DFT results

We ran PBEsol ΔSCF on HSE06 geometries on an Al atom (bonded to 5 O at 1.83 to 2.03 Å; 1.8 Å from the defect's centre; 1.7 Å into the amorphous Al2O3 from the interface) at an O vacancy (charge +2; 0.1 Å into the amorphous Al2O3 from the interface) in a stack of a-ZrO2/a-Al2O3 stack (remark: atoms' shifts narrowly missed their lab check; one small model of the interface; includes a wider rearrangement of the stack; atoms move off their sites; the defect has rebonded away from its first site; the frozen core made Al's shifts 12% off in test molecules) and found that its Al 2p CLS vs. mean BE inside defect-free a-Al2O3 is 0.67 eV, its aluminum 2p chemical shift excluding final-state screening, referred to the average photoemission line inside the amorphous Al2O3 film without the defect is 0.90 eV and its screening contribution to the Al 2p binding-energy shift with respect to the average inside the a-Al2O3 without the defect is -0.23 eV.